First-principles data

## hexagonal La2O3 in P-3m1, +1% uniaxial strain along [11-20]
GW (G0W0 from PBE) results
calculated minimum vertical band gap: 5.274 eV
experimental value: La2O3 (C-form, Ia-3): optical gap 5.6 eV (film, onset of strong absorption, UV absorption edge)